{"formula": "BaSrHf2O6", "sg": "P4/mmm", "case": "-1.5% biaxial strain in the (001) plane", "xc": "PET-OMAD-S (machine-learned potential)", "ΔE vs. the undeformed cell [meV/atom]": 7.940, "mean in-plane stress (negative in compression) [GPa]": -6.238}
{"formula": "ordered Mg0.2Zn0.8O", "sg": "I-4m2, tetragonal", "case": "+3% biaxial strain in (110), no Poisson relaxation", "xc": "MACE-MPA-0 (machine-learned potential)", "ΔE vs. the undeformed cell [meV/atom]": 17.04, "mean in-plane stress (negative in compression) [GPa]": 6.827}
{"formula": "WHfO5", "sg": "Pmm2, orthorhombic", "case": "(001) plane strained biaxially by +2%", "xc": "MACE-MPA-0 (machine-learned potential)", "ΔE vs. the undeformed cell [meV/atom]": 14.76, "mean in-plane stress (negative in compression) [GPa]": 7.777}
{"formula": "beta-GaS", "sg": "P63/mmc", "case": "+1.5% uniaxial strain along [1-100]", "xc": "PBE+D3(BJ)", "ΔE vs. the undeformed cell [meV/atom]": 1.394, "uniaxial stress (tension positive) [GPa]": 1.514}
{"formula": "NiFe", "sg": "Cm", "case": "+1% biaxial strain in the (001) plane", "xc": "PET-OMat-S (machine-learned potential)", "ΔE vs. the undeformed cell [meV/atom]": 1.517, "mean in-plane stress (negative in compression) [GPa]": 2.120}
{"formula": "Zn2CdMgO4", "sg": "Amm2, orthorhombic", "case": "under +0.75% shear between [001] and [010]", "xc": "DFT-PBEsol", "ΔE vs. the undeformed cell [meV/atom]": 0.034, "shearing stress [GPa]": 0.112}
{"formula": "Al2GaAs3", "sg": "I-4m2, tetragonal", "case": "-1% [001] uniaxial strain", "xc": "PET-MAD-S 1.6 (machine-learned potential)", "ΔE vs. the undeformed cell [meV/atom]": 0.498, "uniaxial stress (tension positive) [GPa]": -0.695}
{"formula": "InGa2N3", "sg": "P63mc", "case": "+3% uniaxial strain along [11-20]", "xc": "DFT-r2SCAN", "ΔE vs. the undeformed cell [meV/atom]": 7.673, "uniaxial stress (tension positive) [GPa]": 6.454}